Computed values

MS0 gives In4Ag4TeSe7 in P1, no. 1 (remark: doubtful: it includes the strain energy of another functional's geometry) an enthalpy of mixing ΔH_mix from the P21 end members AgInTe2 and AgInSe2 of -0.847 meV per atom.